[AM05] MoNiGa (P6̄2m, hexagonal), cell parameters taken from TaNiGa: density of states within about 0.2 eV of the Fermi level = 1.268 states/eV per atom
[r2SCAN meta-GGA] Hg₆Se₄TeS (Cm, monoclinic): bulk modulus = 48 GPa